Simulation summary

compound  symmetry  theory  result
Ag2Cu3Ni6Ir  Immm, no. 71  DFT (PBEsol)  mean nearest-neighbour (NN) distance of silver for a coordination number of 12 2.600 Å
ZnAuAgPd2  Cmcm, no. 63  DFT (r2SCAN)  mean nearest-neighbour (NN) distance of silver for a coordination number of 12 2.887 Å
Ag3CuNi4Co4Al4  Immm, no. 71  DFT (PBEsol)  mean nearest-neighbour (NN) distance of silver for a coordination number of 12 2.612 Å
V6Pd3Ni2Ag  C2/m  DFT (r2SCAN)  mean nearest-neighbour (NN) distance of silver for a coordination number of 12 2.694 Å; mean nearest-neighbour (NN) distance of nickel for a coordination number of 12 2.647 Å
Au7AgHf  Fmm2, no. 42  DFT (r2SCAN)  mean nearest-neighbour (NN) distance of silver for a coordination number of 12 2.924 Å
Ag5Pd2  C2/m, no. 12  DFT (r2SCAN)  mean nearest-neighbour (NN) distance of silver for a coordination number of 12 2.861 Å
Ag8Li3  C2/m, no. 12  DFT (r2SCAN)  mean nearest-neighbour (NN) distance of silver for a coordination number of 12 2.860 Å
Cu3HgAg3Pt  Pmmm, no. 47  DFT (r2SCAN)  mean nearest-neighbour (NN) distance of silver for a coordination number of 12 2.785 Å
Ti2Pt6Cu3Ag  Cm  DFT (r2SCAN)  mean nearest-neighbour (NN) distance of silver for a coordination number of 12 2.761 Å; mean nearest-neighbour (NN) distance of copper for a coordination number of 12 2.732 Å
Ag5Pd5Mg2  C2/m, no. 12  DFT (r2SCAN)  mean nearest-neighbour (NN) distance of silver for a coordination number of 12 2.839 Å